Computed values

Formula & Space group & Case & Theory & Unit-cell parameter a [Å] & Doped-site bond distance d$_{avg}$, averaged over the 12 nearest neighbours [Å] & Atomic volume change ΔΩ/Ω$_0$ [%] \\
\hline
Ir$_7$Al & #225 & Sn$_\text{Al}$ defect, sublattice concentration 1/4 & r2SCAN meta-GGA & 7.699 & 2.769 & 1.174 \\